According to DFT (r2SCAN), Li5TaO5 (lithium tantalum oxide) (No. 12) has a highest hole effective mass in any crystal direction of 10.49 mₑ, a splitting between the top two valence bands at the VBM of 0.26 eV, a minimum splitting between the top two valence bands near the VBM of 0.05 eV and a magnitude of the exchange splitting of the valence band edge of 0.00 eV.
At the DFT (r2SCAN) level, Sr3Al2O6 (I4/mmm) (remark: or more) shows a highest hole effective mass in any crystal direction of 50 mₑ.
At the DFT (r2SCAN) level, kyanite (Al2SiO5) shows a highest hole effective mass in any crystal direction of 4.89 mₑ, a splitting between the top two valence bands at the VBM of 0.39 eV, a minimum splitting between the top two valence bands near the VBM of 0.03 eV and a magnitude of the exchange splitting of the valence band edge of 0.00 eV.
According to r2SCAN+rVV10, luzonite Ga3AlAs4 has a highest hole effective mass in any crystal direction of 0.40 mₑ, a splitting between the top two valence bands at the VBM of 0.00 eV, a minimum splitting between the top two valence bands near the VBM of 0.00 eV and a magnitude of the exchange splitting of the valence band edge of 0.00 eV.